{"formula": "Si(NH2)3-NH2 Si3N4 model cluster at the second transition state of its Si-N bond hydrolysis in pure water", "case": "4 further explicit waters, in pure water, associative path; at this point: Si-N breaks", "xc": "ωB97M-V/SMD//B3LYP-D4", "Si-N WBO (bond to leaving group)": 0.18, "net atomic charge of the silicon centre from intrinsic atomic orbitals [e]": 1.76, "IAO charge on the leaving N [e]": -0.82}
{"formula": "TS1 of aqueous Si-N scission by H2PO4⁻ (silicon nitride modeled as the cluster SiH(OH)2-NHSiH3)", "case": "3 further explicit waters, etchant at 1 mol/L, associative path; at this point: Si-O forms", "xc": "ωB97M-V/SMD//B3LYP-D4", "Si-N WBO (bond to leaving group)": 0.55, "net atomic charge of the silicon centre from intrinsic atomic orbitals [e]": 1.61, "IAO charge on the leaving N [e]": -0.97, "Wiberg bond index of the forming Si–O bond": 0.18}
{"formula": "the second intermediate in the aqueous cleavage of the Si-N bond of SiF3-NHSi(OH)3 (a cluster model of silicon nitride) by H3PO4", "case": "3 further explicit waters, etchant at 1 mol/L, associative path; at this point: adduct", "xc": "ωB97M-V/SMD//B3LYP-D4", "Si-N WBO (bond to leaving group)": 0.45, "net atomic charge of the silicon centre from intrinsic atomic orbitals [e]": 2.04, "IAO charge on the leaving N [e]": -0.97, "Si-O WBO (newly formed bond)": 0.63}
{"formula": "the third transition state in the aqueous cleavage of the Si-N bond of Si(OSiH3)2(NH2)-NHSiH3 (a cluster model of silicon oxynitride) by H2F3⁻", "case": "3 further explicit waters, etchant at 1 mol/L, associative path; at this point: Si-F forms", "xc": "ωB97M-V/SMD//B3LYP-D4", "Si-N WBO (bond to leaving group)": 0.50, "net atomic charge of the silicon centre from intrinsic atomic orbitals [e]": 1.86, "IAO charge on the leaving N [e]": -0.96, "Wiberg bond index of the forming Si–F bond": 0.05}
{"formula": "second reaction intermediate for cleavage of the Si–N bond in Si(NH2)2F-N(SiH3)2 (silicon nitride cluster model) by H2PO4⁻ in aqueous solution", "case": "3 further explicit waters, etchant at 1 mol/L, associative path; at this point: adduct", "xc": "ωB97M-V/SMD//B3LYP-D4", "Si-N WBO (bond to leaving group)": 0.72, "net atomic charge of the silicon centre from intrinsic atomic orbitals [e]": 1.85, "IAO charge on the leaving N [e]": -1.34, "Si-O WBO (newly formed bond)": 0.72}
{"formula": "fifth transition state in the aqueous cleavage of the Si-N bond of Si(OSiH3)(NH2)2-NHSiH3 (a cluster model of silicon oxynitride) by HF2⁻ with NH4⁺", "case": "3 further explicit waters, etchant at 1 mol/L, its parts already together, associative path; at this point: Si-N breaks", "xc": "ωB97M-V/SMD//B3LYP-D4", "Si-N WBO (bond to leaving group)": 0.10, "net atomic charge of the silicon centre from intrinsic atomic orbitals [e]": 1.88, "IAO charge on the leaving N [e]": -0.99}
{"formula": "the first intermediate in the aqueous cleavage of the Si-N bond of Si(SiH3)2(NH2)-NHSiH3 (a cluster model of silicon-rich nitride) by F⁻", "case": "3 further explicit waters, etchant at 1 mol/L, associative path; at this point: adduct", "xc": "ωB97M-V/SMD//B3LYP-D4", "Si-N WBO (bond to leaving group)": 0.73, "net atomic charge of the silicon centre from intrinsic atomic orbitals [e]": 1.11, "IAO charge on the leaving N [e]": -1.14, "Si-F WBO (newly formed bond)": 0.34}
{"formula": "third intermediate in the aqueous cleavage of the Si-N bond of Si(NH2)2(OH)-NHSiH3 (a cluster model of silicon nitride) by water", "case": "1 further explicit water, in pure water, associative path; at this point: adduct", "xc": "ωB97M-V/SMD//B3LYP-D4", "Si-N WBO (bond to leaving group)": 0.36, "net atomic charge of the silicon centre from intrinsic atomic orbitals [e]": 1.75, "IAO charge on the leaving N [e]": -0.93}
{"formula": "sixth transition state in the aqueous cleavage of the Si-N bond of Si(OSiH3)(NH2)2-NHSiH3 (a cluster model of silicon oxynitride) by H3PO4 with H3O⁺", "case": "3 further explicit waters, etchant at 1 mol/L, its parts already together, associative path; at this point: Si-O forms", "xc": "ωB97M-V/SMD//B3LYP-D4", "Si-N WBO (bond to leaving group)": 0.52, "net atomic charge of the silicon centre from intrinsic atomic orbitals [e]": 1.81, "IAO charge on the leaving N [e]": -0.95, "Wiberg bond index of the forming Si–O bond": 0.06}
{"formula": "the second intermediate in the aqueous cleavage of the Si-N bond of Si(NHSiH3)2(NH2)-NHSiH3 (a cluster model of silicon nitride) by HF2⁻ with NH4⁺", "case": "3 further explicit waters, etchant at 1 mol/L, its parts already together, associative path; at this point: adduct", "xc": "ωB97M-V/SMD//B3LYP-D4", "Si-N WBO (bond to leaving group)": 0.56, "net atomic charge of the silicon centre from intrinsic atomic orbitals [e]": 1.75, "IAO charge on the leaving N [e]": -0.99, "Si-F WBO (newly formed bond)": 0.45}
{"formula": "first intermediate in the aqueous cleavage of the Si-N bond of Si(NH2)2(OH)-NH2 (a cluster model of silicon nitride) by HF with HCl", "case": "3 further explicit waters, etchant at 1 mol/L, its parts already together, associative path; at this point: adduct", "xc": "ωB97M-V/SMD//B3LYP-D4", "Si-N WBO (bond to leaving group)": 0.45, "net atomic charge of the silicon centre from intrinsic atomic orbitals [e]": 1.79, "IAO charge on the leaving N [e]": -0.77}
{"formula": "fifth intermediate in the aqueous cleavage of the Si-N bond of Si(NH2)2(OH)-N(SiH3)2 (a cluster model of silicon nitride) by HF with H3PO4", "case": "3 further explicit waters, etchant at 1 mol/L, its parts already together, associative path; at this point: adduct", "xc": "ωB97M-V/SMD//B3LYP-D4", "Si-N WBO (bond to leaving group)": 0.63, "net atomic charge of the silicon centre from intrinsic atomic orbitals [e]": 1.80, "IAO charge on the leaving N [e]": -1.33, "Si-F WBO (newly formed bond)": 0.50}